DFT results

- low-density amorphous InGaZnO4 (4.75 g/cm³), O atom (of those within 4 Å) whose 1s level changes most at an O vacancy holding two H (charge 0): HSE06 on r²SCAN geometries (remark: such values missed their lab check; a learned potential made the glass) unsigned ¹⁷O QCC (C_Q), avg. of 8 sites 4.24 MHz, smallest magnitude of C_Q = e²qQ/h for ¹⁷O among 8 sites 2.41 MHz, ¹⁷O NMR quadrupolar coupling magnitude abs(C_Q), highest of 8 sites 5.48 MHz, site-to-site variation in the absolute ¹⁷O quadrupole coupling constant C_Q (1σ, 8 sites) 1.22 MHz